Simulation summary

Q: What does MS2 give for the (11-20) surface of In3PAsSb (P3m1) (6.5 Å film) (remark: doubtful: it includes the strain energy of another functional's geometry)?
A: The surface energy is 0.5 J m-2.

Task: estimate the PBEsol result for the (0 0 1) face of MoSi₆Ti₂ (#21) (film 19.4 angstroms in thickness).
Answer: surface energy 2.2 J m-2

Q: What does MACE-MPA-0 (machine-learned potential) give for the (0 0 1) face of B₄Co₂Mo (#71) (film 18.5 angstroms in thickness)?
A: The surface energy is 2.5 J m-2.

Task: estimate the PET-OMat-S (machine-learned potential) result for the (0 1 0) face of orthorhombic magnesium silicon nitride (#33) (film 6.5 angstroms in thickness).
Answer: surface energy 1.9 J m-2